Crystal & Symmetry & Case & Functional & VBM depth below vacuum [eV] \\
\hline
Sr$_2$Ca$_2$As$_2$O & #139 & (116) face, terminated by a half-occupied layer of Sr$_2$O, with As beneath, from the bulk band edges & r2SCAN+rVV10 & 3.7 \\